Simulation summary

| formula | system | functional | shortest distance from the molecule's H to the surface's H [Å] |
|---|---|---|---|
| Si(100)-(2×1), with one H on each dimer atom, carrying the product of Ru(dmbd)(CO)3 → Ru(dmbd)(CO)2* + CO | H2 adsorbed, 1.18 nm² cell | r2SCAN+rVV10 | 2.59 |